compound, space group, system, functional, remark, result
monoclinic MnSn, C2/m, -, PBEsol+DMFT, -, largest lasting moment of a d shell in the paramagnet 3.222 μB; largest instantaneous moment of a d shell 3.439 μB
trigonal MnAs2O6, P-31m, same cell size and shape as MnSb2O6, PBEsol+DMFT, -, largest lasting moment of a d shell in the paramagnet 4.903 μB; largest instantaneous moment of a d shell 4.913 μB
Ru3Cu4Co, Amm2, -, PBEsol+DMFT, -, largest lasting moment of a d shell in the paramagnet 0.468 μB; largest instantaneous moment of a d shell 1.563 μB; mass enhancement of the quasiparticles 1.383
cubic MnAg3, Pm-3m, -, PBEsol+DMFT, not the ground state, largest lasting moment of a d shell in the paramagnet 3.891 μB; largest instantaneous moment of a d shell 3.944 μB